First-principles data

Calculations on the (110) facet of ordered Hf₀.₅Ti₀.₅N (#123) (4.3 Å thin film) with PBE yield a density of states within about 0.2 eV of the Fermi level of 0.529 states/eV per atom.

Calculations on C(N) (site 1 of 2) in Ti₂N₂O (#9) (25% C doping) with PBEsol yield a net spin moment of the cell of 0.965 μB and a largest spin moment on one atom of 0.255 μB.

With PET-OMAD-S (machine-learned potential), we obtain for TaNb2W3C5 (Cm) a shear modulus (Hill average) of 163.0 GPa, a Young's modulus (Hill average) of 415.8 GPa, a highest zone-centre vibration of the computed cell of 728.0 cm⁻¹, an energy of mixing from Nb3W3C5 and Ta3W3C5 in the Cm structure of 0.744 meV/atom, a Poisson's ratio (Hill average) of 0.276 and a longitudinal speed of sound in a polycrystal of 6.322 km/s.

Calculations on a sheet of InS (P63/mmc) (2 layers) with rev-vdW-DF2 yield a cleavage energy of 0.26 J/m².